Calculated properties

compound & space group & case & experiment & functional & remark & E$_{f}$ [eV] \\
\hline
Bi3SbTe6 & - & neutral Sb-on-Bi antisite (site 3 of 3) in a sheet, 20-atom cell, from the pure elements & - & GGA-PBEsol & doubtful: it includes the strain energy of another functional's geometry & 0.33 \\
BiSb & R3m & neutral Sb-on-Bi antisite, 32-atom cell, Bi-rich & - & r2SCAN meta-GGA & doubtful: it includes the strain energy of another functional's geometry & -0.02 \\
ScIn2GaO6 & R3 & neutral In vacancy (site 2 of 2), 40-atom cell, from the pure elements & - & GGA-PBE & doubtful: it includes the strain energy of another functional's geometry & 7.37 \\
ordered Cd$_{0.5}$Hg$_{0.5}$I$_{2}$ & P$\bar{4}$m2 & neutral Va$_\text{Cd}$, 24-atom supercell, referenced to the pure elements & - & vdW-DF2 & - & 3.12 \\
2H-WS$_{2}$ & - & neutral Cu$_\text{i}$, 24-atom cell, W-rich growth conditions & - & rev-vdW-DF2 & - & 1.76 \\
Pd$_{5}$InAs & P4/mmm & neutral Va$_\text{In}$, 28-atom supercell, referenced to the pure elements & - & PET-OMat-S (machine-learned potential) & - & 3.05 \\
TaNbO$_{5}$ & Pm & neutral Ta$_\text{i}$, 28-atom supercell, referenced to the pure elements & - & DFT-LDA & - & 0.95 \\
W & Im-3m & neutral W vacancy, 32-atom cell, from the pure elements & W (Im-3m): vacancy formation energy = 4 eV (positron annihilation) & GGA-PBE & doubtful & 3.15 \\
HfTi$_{2}$N$_{3}$ & P$\bar{3}$m1 & neutral Va$_\text{Hf}$, 24-atom supercell, referenced to the pure elements & - & PET-OMat-S (machine-learned potential) & - & 2.63 \\
PdPt$_{3}$S$_{4}$ & Fmmm & neutral Pd$_\text{Pt}$ (site 2 of 2), 24-atom supercell, referenced to the pure elements & - & r2SCAN meta-GGA & - & 0.13 \\
ordered Ge$_{0.2}$Si$_{0.8}$ & R3m & neutral Va$_\text{Si}$ (site 5 of 8), 30-atom cell, Si-rich growth conditions & - & SevenNet-0 (machine-learned potential) & - & 2.34 \\
ordered In$_{0.5}$Ga$_{0.5}$As & P1 & neutral Va$_\text{As}$ (site 3 of 6), 24-atom supercell, referenced to the pure elements & - & GGA-PBEsol & - & 2.47 \\
ordered AlP$_{0.6}$As$_{0.4}$ & Cm & neutral Va$_\text{P}$ (site 3 of 3), 30-atom supercell, referenced to the pure elements & - & r2SCAN meta-GGA & doubtful: it includes the strain energy of another functional's geometry & 4.76 \\
TiPtSi & Pnma & neutral Va$_\text{Ti}$, 24-atom supercell, referenced to the pure elements & - & r2SCAN meta-GGA & - & 3.11 \\
Ge$_{2}$Si & P3m1 & neutral Ge$_\text{Si}$ (site 1 of 2), 24-atom cell, Ge-rich growth conditions & - & r2SCAN meta-GGA & doubtful: it includes the strain energy of another functional's geometry & 0.01 \\
ordered NaCl$_{0.5}$Br$_{0.5}$ & R$\bar{3}$m & neutral Va$_\text{Na}$, 28-atom supercell, referenced to the pure elements & - & r2SCAN+rVV10 & - & 4.92 \\